Within PBEsol ΔSCF on r2SCAN+rVV10 geometries, a surface Zn atom (bonded to 3 O, and to F of the adsorbate; 1.4 Å below the adsorbate-free surface's top heavy atom) beside intact adsorbed MoF6 on hydroxylated wurtzite ZnO(0001) (5.6 bridging OH/nm²) (coverage 0.92 per nm²) (remark: its lab check passed, but had no case like this; the slab has an unscreened polarization field; partly dissociated, with a bond stretched by over 18%; the slab's own field lowers the top's lines by roughly 0.2 eV against the substrate's; a bond of the surface opens) is found to have a core-level Zn 2p3/2 binding-energy shift (relative to the substrate's own line) of -0.14 eV.